DFT results

In3Ga5Se8, sheet, +1% biaxial strain in its plane by HSE06@PBE → E_vac − E_CBM 3.66 eV
orthorhombic Ni2GeSi [Pmn21, no. 31], (001) in-plane biaxial strain of +3%, no out-of-plane cell relaxation by GGA-PBE → direction-averaged in-plane stress σ_ip (positive for tension) 8.802 GPa